DFT-r2SCAN gives V_Mg-mediated Li_Mg diffusion in MgO (path: the lowest for long-range travel, charge -3) (remark: the pair may not be bound; not checked against measurements) a migration energy of 1.45 eV.

DFT-r2SCAN gives vacancy-assisted Na migration in Os (P6₃/mmc) (substitutional on the Os site, paired with V_Os) (remark: not checked against measurements) an Em in the (001) plane of 3.02 eV, an Em (3D), upper bound of 3.14 eV, a highest saddle-point energy for solute jumps, relative to the most stable solute–vacancy pair of 0.69 eV and a solute–vacancy binding energy (positive = attractive) of 0.47 eV.

optB86b-vdW on r2SCAN geometries predicts that Ir migration by the vacancy mechanism in MoSi2 (I4/mmm) (starting from Ir on Si's site and a vacancy of Si, whose lowest pair has Ir moved to Mo's site) (remark: not checked against measurements; an upper bound; activation energies built on it missed their lab check) has an Em in the (001) plane of 1.18 eV and an Em (3D), upper bound of 3.30 eV.

DFT-PBEsol gives V_Al-mediated Au_Al diffusion in Al (path: the lowest for long-range travel) a migration energy of 0.55 eV.